Calculated properties

## h-BN-like Al₀.₇₅Sc₀.₂₅N with 8.33% B substitution on the cation sublattice, layers constrained to be planar, epitaxially strained to the (0001) plane of the wurtzite phase at -1% biaxial strain, single Al₃₂Sc₁₂B₄N₄₈ SQS
r2SCAN+rVV10 results
V/N_cation: 20.14 Å³
ratio of the c to the a lattice parameter: 1.455
σ_in-plane, mean (+ tensile, − compressive): -20.6 GPa

## rs-AlN with 83.3 cation% Ga, cell and ions relaxed to zero stress, single Ga₄₀Al₈N₄₈ SQS cell
r2SCAN+rVV10 results
V/N_cation: 18.30 Å³